Simulation summary

AgCu3Ge2Se2Te4 (space group P1, no. 1); HSE; theoretical energy gap: 0.5 eV